{"compound": "Ba2LuPdO6", "space_group": "Fm-3m", "method": "rev-vdW-DF2", "N(E) within ~0.2 eV of EF [states/eV per atom]": 0.951}
{"compound": "Mg2ZnBN3", "space_group": "P63/mmc", "method": "DFT-PBEsol", "remark": "without LO-TO splitting", "highest-frequency Γ mode without LO–TO splitting [cm⁻¹]": 1835}
{"compound": "Ga3AlAsSb3", "space_group": "Pmm2, #25", "method": "DFT (LDA)", "aggregate shear-wave velocity VS [km/s]": 2.558, "elastic Debye temperature θD [K]": 284.1}
{"compound": "GaAl3As3Bi", "space_group": "R3m, #160", "method": "DFT-PBEsol", "remark": "doubtful: the gap is so narrow that the bands may be inverted", "effective mass of electrons [m₀]": 0.05}